DFT results

crystal, symmetry, case, theory, result
MgZnS2, P-4m2, +1.5% biaxial strain in the (001) plane, GW (G0W0@HSE06), calculated bandgap 4.51 eV
Cd2WNbN4, "P-6m2, no. 187", -, AM05, density of states within about 0.2 eV of the Fermi energy 0.349 states/eV per atom